First-principles data

Task: estimate the HISS + transition-state theory with r²SCAN prefactors result for interstitial hydrogen in amorphous indium gallium magnesium oxide (In:Ga:Mg = 1:1:1) (154-atom sample no. 4) (remark: a learned potential made the glass; the activation energy is too high, to judge by measurements on In-Ga-Zn oxides).
Answer: log D (base 10, D in cm²/s) at 100 °C with EF pinned at the CBM and trapping in the -1 charge state -20.6, log D (base 10, D in cm²/s) at 200 °C with EF pinned at the CBM and trapping in the -1 charge state -16.5, log D (base 10, D in cm²/s) at 300 °C with EF pinned at the CBM and trapping in the -1 charge state -13.8 and log D (base 10, D in cm²/s) at 400 °C with EF pinned at the CBM and trapping in the -1 charge state -11.8

Q: What does DD-PBE0 + transition-state theory with r²SCAN prefactors give for H interstitial in an amorphous In-Ga mixed oxide (In:Ga = 1:1 by moles of metal) (180-atom sample no. 4) (remark: a learned potential made the glass; the activation energy is too high, to judge by measurements)?
A: The log D (base 10, D in cm²/s) at 100 °C with EF pinned at the CBM and trapping in the -1 charge state is -21.1, the log D (base 10, D in cm²/s) at 200 °C with EF pinned at the CBM and trapping in the -1 charge state is -16.9 and the log D (base 10, D in cm²/s) at 300 °C with EF pinned at the CBM and trapping in the -1 charge state is -14.1.

Q: What does HSE06 (relaxed in HSE06) + transition-state theory with r²SCAN prefactors give for interstitial H in amorphous In-Ga-Zn oxide (In:Ga:Zn = 1:4:1) (174-atom sample no. 6) (remark: a learned potential made the glass; the activation energy is too high, to judge by measurements)?
A: The log D (base 10, D in cm²/s) at 100 °C with EF pinned at the CBM and trapping in the -1 charge state is -19.3, the log D (base 10, D in cm²/s) at 200 °C with EF pinned at the CBM and trapping in the -1 charge state is -15.4, the log D (base 10, D in cm²/s) at 300 °C with EF pinned at the CBM and trapping in the -1 charge state is -12.9 and the log D (base 10, D in cm²/s) at 400 °C with EF pinned at the CBM and trapping in the -1 charge state is -11.2.

Task: estimate the HISS + transition-state theory with r²SCAN prefactors result for V_O in amorphous In-Ga-O (In:Ga = 3:1 at. ratio) (mean over samples) (remark: a learned potential made the glass; not checked against measurements).
Answer: log D (base 10, D in cm²/s) at 100 °C with EF pinned at the CBM and trapping in the 0 charge state -22.2, log D (base 10, D in cm²/s) at 200 °C with EF pinned at the CBM and trapping in the 0 charge state -17.7 and log D (base 10, D in cm²/s) at 300 °C with EF pinned at the CBM and trapping in the 0 charge state -14.8

Task: estimate the DD-PBE0 + transition-state theory with r²SCAN prefactors result for H interstitial in amorphous InGaZnO4 (cooling rate 3 K/ps) (mean over samples) (remark: a learned potential made the glass; the activation energy is too high, to judge by measurements).
Answer: log₁₀(D / cm² s⁻¹) in charge state +1 at 100 °C -17.6 and log₁₀(D / cm² s⁻¹) in charge state +1 at 200 °C -14.2

Q: What does HSE06 (relaxed in HSE06) + transition-state theory with r²SCAN prefactors give for H interstitial in an amorphous In-Ga mixed oxide (In:Ga = 2:1 by moles of metal) (180-atom sample no. 3) (remark: a learned potential made the glass; the activation energy is too high, to judge by measurements)?
A: The log₁₀(D / cm² s⁻¹) in charge state +1 at 100 °C is -18.6, the log₁₀(D / cm² s⁻¹) in charge state +1 at 200 °C is -14.9, the log₁₀(D / cm² s⁻¹) in charge state +1 at 300 °C is -12.5 and the log₁₀(D / cm² s⁻¹) in charge state +1 at 400 °C is -10.9.

Q: What does HSE06 + transition-state theory with r²SCAN prefactors give for interstitial hydrogen in amorphous indium tungsten zinc oxide (In:W:Zn = 3:1:2) (155-atom sample no. 6) (remark: a learned potential made the glass; the activation energy is too high, to judge by measurements on In-Ga-Zn oxides)?
A: The log D (base 10, D in cm²/s) at 100 °C with EF pinned at the CBM and trapping in the -1 charge state is -24.9, the log D (base 10, D in cm²/s) at 200 °C with EF pinned at the CBM and trapping in the -1 charge state is -19.7, the log D (base 10, D in cm²/s) at 300 °C with EF pinned at the CBM and trapping in the -1 charge state is -16.4 and the log D (base 10, D in cm²/s) at 400 °C with EF pinned at the CBM and trapping in the -1 charge state is -14.0.

Q: What does HSE06 + transition-state theory with r²SCAN prefactors give for H interstitial in an amorphous In-Zn mixed oxide (In:Zn = 2:1 by moles of metal) (168-atom sample no. 6) (remark: a learned potential made the glass; the activation energy is too high, to judge by measurements; corrected for the glass's own relaxation)?
A: The log₁₀(D / cm² s⁻¹) in charge state +1 at 100 °C is -14.2, the log₁₀(D / cm² s⁻¹) in charge state +1 at 200 °C is -11.7, the log₁₀(D / cm² s⁻¹) in charge state +1 at 300 °C is -10.0 and the log₁₀(D / cm² s⁻¹) in charge state +1 at 400 °C is -8.8.